Calculated properties

## GeTe (germanium(II) telluride) (R3m, No. 160), polar rhombohedral structure, in uniaxial strain normal to (0001), lateral lattice held
RPBE results
true tensile stress (at 1.2% tensile strain): 0.21 GPa
true tensile stress (at 3% tensile strain): 0.46 GPa
true tensile stress (at 6% tensile strain): 0.78 GPa
true tensile stress (at 6.8% tensile strain): 0.79 GPa
true tensile stress (at 7.5% tensile strain): 0.82 GPa
true tensile stress (at 9% tensile strain): 0.88 GPa

## gaseous CoCp(CO)(thf), name: carbonyl(cyclopentadienyl)(tetrahydrofuran)cobalt
binary-encounter-Bethe (BEB) theory on Hartree-Fock orbitals with an ωB97M-V threshold results
remark: not checked against measurements; its ionization threshold is unsure; a ground state's spin is unsure
electron-impact ionization rate coefficient (Maxwellian electrons, kT = 2 eV): 1.4e-15 m³/s
electron-impact ionization rate coefficient (Maxwellian electrons, kT = 3 eV): 7.4e-15 m³/s
electron-impact ionization rate coefficient (Maxwellian electrons, kT = 5 eV): 3.7e-14 m³/s
electron-impact ionization rate coefficient (Maxwellian electrons, kT = 10 eV): 1.7e-13 m³/s

## gaseous RuO(CH3N(CH3)NH)F3
r2SCAN-D4//ωB97X-D3(BJ) results
remark: spin-contaminated
energy of the triplet relative to the singlet: 37.1 kJ/mol

## 4H-SiC(0001), with one OH on each top Si atom, ordered monolayer of the aminosilane C11H19NSi (O-H* + R-SiMe2(NMe2) → O-SiMe2R* + HNMe2, R = benzyl)
rev-vdW-DF2 results
remark: not checked against measurements; on the hexagonally stacked one of this polytype's two terraces; a small difference, which magnifies errors
reaction energy per added molecule (on going from 2.04 to 2.44 per nm², negative if favourable): 0.6 eV
reaction energy per added molecule (on going from 2.44 to 3.05 per nm², negative if favourable): -0.9 eV